Computed values

RPBE//PBE0-D3(BJ) gives the gas-phase reaction cyclo[C(CH2CH3)(SiH3)CHCHCHCH] → cyclo[C(CHCH3)CHCHCHCH] + SiH4 (remark: not checked against measurements) a ΔH_r(T = 298 K) of 52.3 kJ mol⁻¹.

ωB97M-V//ωB97X-D3(BJ) gives the gas-phase formation of MoOF3I and HF from MoOF4 and HI by protonolysis (remark: this method missed its lab check on transition metals' reaction enthalpies) a ΔH_r(T = 298 K) of 31.4 kJ mol⁻¹, a free enthalpy of reaction Δ_rG at 100 °C and 1 bar of 27.9 kJ mol⁻¹, a free enthalpy of reaction Δ_rG at 200 °C and 1 bar of 26.9 kJ mol⁻¹, a free enthalpy of reaction Δ_rG at 300 °C and 1 bar of 26.0 kJ mol⁻¹ and a free enthalpy of reaction Δ_rG at 400 °C and 1 bar of 25.0 kJ mol⁻¹.